Relaxed structures from a DFT study of NbN (Fm-3m); in compression along [110]

They can include metastable forms, forms that only their symmetry keeps from distorting, and reference structures, such as a clean host or a free molecule. Many lattices were held, and may come from another functional.

The crystal (NbN), relaxed in r2SCAN with its compressive strain held at 0.8% and its other strains free:
{"group": "Immm", "cell": {"a": 3.094, "b": 3.137, "c": 4.413}, "sites": [["N", "2c", 0, 0, 0.5], ["Nb", "2a", 0, 0, 0]]}

The crystal (NbN), relaxed in r2SCAN with its compressive strain held at 2% and its other strains free:
{"group": "Immm", "cell": {"a": 3.057, "b": 3.163, "c": 4.415}, "sites": [["N", "2c", 0, 0, 0.5], ["Nb", "2a", 0, 0, 0]]}

The crystal (NbN), relaxed in r2SCAN with its compressive strain held at 4% and its other strains free:
{"group": "Immm", "cell": {"a": 2.994, "b": 3.209, "c": 4.416}, "sites": [["N", "2c", 0, 0, 0.5], ["Nb", "2a", 0, 0, 0]]}

The crystal (NbN), relaxed in r2SCAN with its compressive strain held at 8% and its other strains free:
{"group": "Immm", "cell": {"a": 2.87, "b": 3.379, "c": 4.382}, "sites": [["N", "2c", 0, 0, 0.5], ["Nb", "2a", 0, 0, 0]]}

The crystal (NbN), relaxed in r2SCAN with its compressive strain held at 5% and its other strains free:
{"group": "Immm", "cell": {"a": 2.963, "b": 3.239, "c": 4.413}, "sites": [["N", "2c", 0, 0, 0.5], ["Nb", "2a", 0, 0, 0]]}

The crystal (NbN), relaxed in r2SCAN with its compressive strain held at 7% and its other strains free:
{"group": "Immm", "cell": {"a": 2.901, "b": 3.325, "c": 4.397}, "sites": [["N", "2c", 0, 0, 0.5], ["Nb", "2a", 0, 0, 0]]}

The crystal (NbN), relaxed in r2SCAN with its compressive strain held at 6.5% and its other strains free:
{"group": "Immm", "cell": {"a": 2.916, "b": 3.292, "c": 4.406}, "sites": [["N", "2c", 0, 0, 0.5], ["Nb", "2a", 0, 0, 0]]}

The crystal (NbN), relaxed in r2SCAN with its compressive strain held at 6% and its other strains free:
{"group": "Immm", "cell": {"a": 2.932, "b": 3.271, "c": 4.409}, "sites": [["N", "2c", 0, 0, 0.5], ["Nb", "2a", 0, 0, 0]]}

The crystal (NbN), relaxed in PBEsol with its compressive strain held at 0.8% and its other strains free:
{"group": "Immm", "cell": {"a": 3.073, "b": 3.115, "c": 4.382}, "sites": [["N", "2c", 0, 0, 0.5], ["Nb", "2a", 0, 0, 0]]}

The crystal (NbN), relaxed in PBEsol with its compressive strain held at 2% and its other strains free:
{"group": "Immm", "cell": {"a": 3.036, "b": 3.141, "c": 4.384}, "sites": [["N", "2c", 0, 0, 0.5], ["Nb", "2a", 0, 0, 0]]}

The crystal (NbN), relaxed in PBEsol with its compressive strain held at 4% and its other strains free:
{"group": "Immm", "cell": {"a": 2.974, "b": 3.185, "c": 4.385}, "sites": [["N", "2c", 0, 0, 0.5], ["Nb", "2a", 0, 0, 0]]}

The crystal (NbN), relaxed in PBEsol with its compressive strain held at 6% and its other strains free:
{"group": "Immm", "cell": {"a": 2.912, "b": 3.242, "c": 4.381}, "sites": [["N", "2c", 0, 0, 0.5], ["Nb", "2a", 0, 0, 0]]}

The crystal (NbN), relaxed in PBEsol with its compressive strain held at 8% and its other strains free:
{"group": "Immm", "cell": {"a": 2.85, "b": 3.332, "c": 4.364}, "sites": [["N", "2c", 0, 0, 0.5], ["Nb", "2a", 0, 0, 0]]}

The crystal (NbN), relaxed in PBEsol with its compressive strain held at 5% and its other strains free:
{"group": "Immm", "cell": {"a": 2.943, "b": 3.213, "c": 4.384}, "sites": [["N", "2c", 0, 0, 0.5], ["Nb", "2a", 0, 0, 0]]}

The crystal (NbN), relaxed in PBEsol with its compressive strain held at 7% and its other strains free:
{"group": "Immm", "cell": {"a": 2.881, "b": 3.28, "c": 4.376}, "sites": [["N", "2c", 0, 0, 0.5], ["Nb", "2a", 0, 0, 0]]}

The crystal (NbN), relaxed in PBEsol with its compressive strain held at 6.5% and its other strains free:
{"group": "Immm", "cell": {"a": 2.896, "b": 3.26, "c": 4.379}, "sites": [["N", "2c", 0, 0, 0.5], ["Nb", "2a", 0, 0, 0]]}

The crystal (NbN), relaxed in RPBE with its compressive strain held at 0.8% and its other strains free:
{"group": "Immm", "cell": {"a": 3.116, "b": 3.158, "c": 4.444}, "sites": [["N", "2c", 0, 0, 0.5], ["Nb", "2a", 0, 0, 0]]}

The crystal (NbN), relaxed in RPBE with its compressive strain held at 2% and its other strains free:
{"group": "Immm", "cell": {"a": 3.078, "b": 3.184, "c": 4.446}, "sites": [["N", "2c", 0, 0, 0.5], ["Nb", "2a", 0, 0, 0]]}

The crystal (NbN), relaxed in RPBE with its compressive strain held at 4% and its other strains free:
{"group": "Immm", "cell": {"a": 3.015, "b": 3.229, "c": 4.448}, "sites": [["N", "2c", 0, 0, 0.5], ["Nb", "2a", 0, 0, 0]]}

The crystal (NbN), relaxed in RPBE with its compressive strain held at 6% and its other strains free:
{"group": "Immm", "cell": {"a": 2.952, "b": 3.287, "c": 4.442}, "sites": [["N", "2c", 0, 0, 0.5], ["Nb", "2a", 0, 0, 0]]}

The crystal (NbN), relaxed in RPBE with its compressive strain held at 8% and its other strains free:
{"group": "Immm", "cell": {"a": 2.89, "b": 3.385, "c": 4.42}, "sites": [["N", "2c", 0, 0, 0.5], ["Nb", "2a", 0, 0, 0]]}

The crystal (NbN), relaxed in RPBE with its compressive strain held at 5% and its other strains free:
{"group": "Immm", "cell": {"a": 2.984, "b": 3.257, "c": 4.446}, "sites": [["N", "2c", 0, 0, 0.5], ["Nb", "2a", 0, 0, 0]]}

The crystal (NbN), relaxed in RPBE with its compressive strain held at 7% and its other strains free:
{"group": "Immm", "cell": {"a": 2.921, "b": 3.332, "c": 4.434}, "sites": [["N", "2c", 0, 0, 0.5], ["Nb", "2a", 0, 0, 0]]}

The crystal (NbN), relaxed in RPBE with its compressive strain held at 6.75% and its other strains free:
{"group": "Immm", "cell": {"a": 2.929, "b": 3.318, "c": 4.438}, "sites": [["N", "2c", 0, 0, 0.5], ["Nb", "2a", 0, 0, 0]]}

The crystal (NbN), relaxed in RPBE with its compressive strain held at 6.5% and its other strains free:
{"group": "Immm", "cell": {"a": 2.937, "b": 3.307, "c": 4.439}, "sites": [["N", "2c", 0, 0, 0.5], ["Nb", "2a", 0, 0, 0]]}
